Computed values

## monoclinic KRb5Cl6 in C2/m
r2SCAN+rVV10 results
heat of formation: -2.28 eV per atom

## Cu2PS4 in I-42m
r²SCAN results
heat of formation: -0.33 eV per atom

## monoclinic Mn2Na3O6 in C2
r2SCAN+U results
heat of formation: -1.76 eV per atom

## orthorhombic NiTaCs2S4 in Fddd
r2SCAN+rVV10 results
heat of formation: -1.28 eV per atom

## triclinic CoCu2CsBr8 in P-1
r2SCAN+U+rVV10 results
heat of formation: -0.62 eV per atom

## hexagonal Nb4InC2Bi in P-6m2
r²SCAN results
heat of formation: -0.38 eV per atom

## tetragonal Al5Ni4Fe in P4/mmm
r²SCAN results
heat of formation: -0.58 eV per atom

## TiNi7Sb2As2 in I4/mmm
r²SCAN results
heat of formation: -0.28 eV per atom

## Co2Ni9Pd in P4/mmm
r²SCAN results
heat of formation: 0.02 eV per atom

## rhombohedral Sn4GeTe5 in R-3m
r2SCAN+rVV10 results
heat of formation: -0.23 eV per atom

## trigonal SnLuSbO6 in P312
r²SCAN results
heat of formation: -2.33 eV per atom

## monoclinic RbFe3C4O12 in C2
r2SCAN+U results
heat of formation: -1.62 eV per atom

## full-Heusler MnRu2Ge
r²SCAN results
heat of formation: -0.35 eV per atom

## cubic ReMgPb2O6 in Fm-3m
r²SCAN results
heat of formation: -1.80 eV per atom

## trigonal OsLi2Na2O6 in P-31m
r²SCAN results
heat of formation: -1.61 eV per atom

## monoclinic OsAlLi4O6 in C2
r²SCAN results
heat of formation: -2.19 eV per atom